Calculated properties

Formula	Space group	System	Method	Result
tetragonal SnMnZr<sub>10</sub>As<sub>4</sub>	I422, #97	-	DFT-PBE	maximum spin magnetic moment on a single atom 2.090 μ_B
rock-salt hafnium monocarbide	Fm-3m, #225	+1% (001) biaxial strain	DFT-PBE	lowest optical phonon frequency at Γ (imaginary shown as negative) 396.9 1/cm